Calculated properties

With HSE06, we obtain for the La–W complex ($\mathrm{La_{Hf}}$–$\mathrm{W_{Hf}}$) in monoclinic HfO$_{2}$ (charge 0, spin 1/2, about C1 symmetry, nucleus: O with 3 Hf at 2.09 to 2.39 Å, 1 W at 2.17 Å and 1 O at 2.32 Å, 2.17 Å from the atom with the most spin) a principal ¹⁷O hyperfine value (smallest in size) of 1.80 MHz, a principal ¹⁷O hyperfine value (middle in size) of 4.41 MHz, a principal ¹⁷O hyperfine value (largest in size) of -6.63 MHz and a core-polarization part of the isotropic ¹⁷O hyperfine coupling of 0.79 MHz.
Calculations on In_3 cluster on the clean RuO$_{2}$(110) surface (lowest-energy 2D structure, lying flat) with PBEsol (remark: the slab's magnetism may be an artefact) yield a shortest In-In distance within the cluster of 3.08 Å, a shortest distance to a surface O atom of 2.12 Å, a net Bader charge on the cluster of 2.03 e, a net Hirshfeld spin moment on the cluster of 0.0 μB and an adhesion energy against the free cluster frozen in this shape (positive if bound) of 6.27 eV.
With r²SCAN+rVV10, we obtain for the band of the Ge-O stretch of OH bonded to Ge (one mode per cell) at the reacting site after the step H2O(g) → OH* + H* (at neighbouring atoms of two dimers in one row (bare Ge and bare Ge)) on clean Si(001)-2×1 (2.4 nm² cell) (remark: the product may have lower forms) a mean length of the stretching bonds of 1.807 Å and a Cartesian force constant between the bond's two atoms (along the bond) of 18.4 eV/Å².
With RPBE//rev-vdW-DF2, we obtain for Ir(EtCp)(cod) adsorbed on Ir(211) precovered with 7.7 NH per nm² (1.82 nm² cell, cod: 1,5-cyclooctadiene) (remark: the same calculation in rev-vdW-DF2 missed its lab check on clean surfaces; an adsorbed state may be short-lived; an adsorbate's ring lies on the surface, and has nearly left its metal; it binds differently on the clean surface) a change in adsorption energy from the clean surface (positive if weaker) of 1.19 eV.
Calculations on a Nb atom occupying a Zn lattice site ($\mathrm{Nb_{Zn}}$) in ZnInGaO$_{4}$ (space group R3m) (ordered host, 1×10²⁰ defects per cm³ in charge state +3, excluding free-carrier scattering) with r²SCAN + T-matrix and Boltzmann transport (remark: this method missed its lab check on dopants that give free carriers; the defect's scattering is probably a little low; the real, disordered material conducts heat much less well) yield a lattice thermal conductivity at 300 K (along c) of 12.8 W/(m K).
With scalar-relativistic Hartree-Fock, we obtain for an isolated neutral Re–Ir atom pair (lowest unrestricted SCF solution located) (remark: unlike r2SCAN's) a net number of unpaired spins (0.5 Å apart) of 0.00, a net number of unpaired spins (0.9 Å apart) of 6, a net number of unpaired spins (1 Å apart) of 6, a net number of unpaired spins (1.1 Å apart) of 6, a net number of unpaired spins (1.2 Å apart) of 6 and a net number of unpaired spins (1.3 Å apart) of 4.
Calculations on an N atom (bonded to C and W, and to 2 Ru of the surface) of intact adsorbed W(NtBu)2(NMe2)2 on bare Ru(0001) (coverage 0.63 per nm²) with PBEsol ΔSCF on r²SCAN+rVV10 geometries (remark: not checked against measurements; partly dissociated, with a bond stretched by over 18%; at best metastable, as a reacted form is lower) yield a core-level N 1s binding-energy shift (relative to N bonded to C and W in gaseous W(NtBu)2(NMe2)2, after adding the adsorbate-free surface's work function) of 0.30 eV.
With HSE06 on r²SCAN geometries, we obtain for an O atom (bonded to 1 Ga and 2 Zn; 2.40 Å from the defect) at an O vacancy (charge 0; the missing O was bonded to 1 In, 1 Ga and 1 Zn; nearest metals In at 2.3 Å, Zn at 2.3 Å, Ga at 2.6 Å, Ga at 2.6 Å and Zn at 3.2 Å) in a-InGaZnO (In:Ga:Zn = 1:4:1) (remark: such values missed their lab check; a learned potential made the glass; it may ionize in a larger cell; includes a lasting rearrangement of the glass) a quadrupole coupling C_Q of ¹⁷O of 4.86 MHz.
With LAK on r²SCAN geometries, we obtain for an O atom (bonded to 2 In and 2 Zn; 3.60 Å from the defect) at interstitial H (charge +1; as a hydroxyl; nearest metals Zn at 2.4 Å, Ga at 2.4 Å, In at 2.4 Å, Zn at 2.6 Å and In at 2.7 Å) in a-InGaZnO (In:Ga:Zn = 2:1:3) (remark: such values missed their lab check; a learned potential made the glass; includes a lasting rearrangement of the glass; the sign means little, as η is near 1) a quadrupole coupling C_Q of ¹⁷O of -1.63 MHz.
With r²SCAN, we obtain for Li on Mg's site in MgZn7Se8 (space group F-43m) (an ordered alloy) a Bader charge of the Li atom (defect charge -1) of 0.87 e.
With HSE06, we obtain for the Ga–O complex ($\mathrm{Ga_{In}}$–$\mathrm{O_{i}}$) in bixbyite In$_{2}$O$_{3}$ (charge +1, spin 1/2, on the In site with 6 O at a mean 2.19 Å, about C1 symmetry, nucleus: O with 3 In at 2.11 to 2.26 Å and 1 Ga at 2.21 Å, 2.61 Å from the atom with the most spin) a principal ¹⁷O hyperfine value (smallest in size) of 2.21 MHz, a principal ¹⁷O hyperfine value (middle in size) of 2.89 MHz, a principal ¹⁷O hyperfine value (largest in size) of -10.1 MHz and a core-polarization part of the isotropic ¹⁷O hyperfine coupling of 3.02 MHz.
Calculations on the aqueous cleavage of the Si-O bond of SiF3-OAl(OH)3⁻ (a cluster model of a silicate of Al) by acid hydrolysis with H3O⁺ (3 further explicit waters, etchant at 1 mol/L, associative path) with ωB97M-V/C-PCM//B3LYP-D4 (remark: this method missed its lab check; includes the metal's uptake of water; the metal may hold too few waters; forms with a further bridge, which can be much lower, were left out) yield a Gibbs energy of the reactant complex relative to the separated reactants (25 °C) of -30.9 kJ/mol, a Gibbs energy of the first transition state relative to the separated reactants (Si-O forms and H transfer, 25 °C) of 13.3 kJ/mol, a Gibbs energy of the first intermediate relative to the separated reactants (adduct, 25 °C) of -16.6 kJ/mol, a Gibbs energy of the second transition state relative to the separated reactants (H transfer, 25 °C) of 19.8 kJ/mol, a Gibbs energy of the second intermediate relative to the separated reactants (adduct, 25 °C) of -5.9 kJ/mol and a Gibbs energy of the third transition state relative to the separated reactants (Si-O breaks, 25 °C) of 11.6 kJ/mol.
With RPBE//rev-vdW-DF2, we obtain for the reaction Rh(acac)(cod)* → Rh(acac)* + cod* on Rh(111) precovered with 0.6 acac per nm² (1.57 nm² cell, acac: acetylacetonate, cod: 1,5-cyclooctadiene) (remark: DFT didn't follow the whole path; the reactant is unbound in this method, so this means little) an activation barrier from the adsorbed reactant of 1.80 eV.
With binary-encounter-Bethe (BEB) theory on G0W0 levels//ωB97X-D3(BJ), we obtain for gaseous AlEt3 (name: triethylaluminium) (remark: this method missed its lab check) a peak total electron-impact ionization cross section of 22.2 Å².
With r²SCAN, we obtain for an O atom (bonded to 2 In and 2 Zn; 3.64 Å from the defect) at interstitial H (charge -1; as a hydroxyl; nearest metals In at 2.4 Å, In at 2.5 Å, Zn at 2.6 Å, Zn at 2.8 Å and In at 3.0 Å) in a-In-Zn-O (cation ratio In:Zn = 1:3) (remark: such values missed their lab check; a learned potential made the glass; it may ionize in a larger cell; metals trap two of the electrons, and in HSE06 such forms are almost never as stable as charge +1) a quadrupole coupling C_Q of ¹⁷O of 3.55 MHz and a field-gradient asymmetry η of 0.29.
With RPBE ΔSCF on r²SCAN+rVV10 geometries, we obtain for a surface Al atom (bonded to 9 Al, and to C of the adsorbate; 0.2 Å above the adsorbate-free surface's top heavy atom; one of 2 alike) beside intact adsorbed CF2 on clean (111) surface of aluminum (surface coverage 0.91 nm⁻²) (remark: its lab check passed, but had no case like this; at best metastable, as a reacted form is lower) a core-level Al 2p3/2 binding energy (from the Fermi level, calibrated to one measured line) of 72.61 eV and a core-level Al 2p3/2 binding-energy shift (relative to the substrate's own line) of -0.03 eV.